Q: What does DFT (r2SCAN) give for a Zn vacancy with added H near the interface of amorphous Al2O3 on ZnO(11-20) (2.3 Å into the ZnO from interface 1) (remark: one site in one model; the same calculation in HSE06 missed its lab check)?
A: The (0/-1) charge transition level above the VBM of ZnO is 0.28 eV.